First-principles data

HfAl₂O₅ with an amorphous structure, reaction Hf-O + HBr → Hf-Br + H-O of one molecule with one Hf-O bond, at one 2.96 Å bond picked as typical, with the attacked Hf bonded to 6 O, and the leaving O to 3 Al at angles of 74°, 77° and 136° to the bond, in the product / r²SCAN+rVV10 (remark: a learned potential made the glass; other bonds change too; the molecule falls apart with no barrier; the search may have missed a lower form) / d(Hf–O) between the attacked and leaving atoms: 3.47 Å / d(Hf–Br) between the attacked atom and the Br from the molecule: 2.66 Å / distance between the attacking molecule's bromine and the transferring hydrogen: 2.15 Å / d(O_leaving–H_transferred): 1.00 Å